We ran r2SCAN on tetragonal Ge4S2SeTe [P4/mmm, tetragonal] and found that its reflectivity at 589 nm is 68.77 %, its refractive index at 589 nm is 4.643, its extinction coefficient κ (λ = 589 nm) is 5.257, its refractive index at 193 nm is 0.786 and its extinction coefficient κ (λ = 193 nm) is 1.408. We ran mTASK on Hg5Sn2S7 [C2/m] (at 2 GPa) and found that its reflectivity at 589 nm is 32.28 %, its refractive index at 589 nm is 1.678, its extinction coefficient κ (λ = 589 nm) is 1.655, its refractive index at 193 nm is 1.326 and its extinction coefficient κ (λ = 193 nm) is 1.728.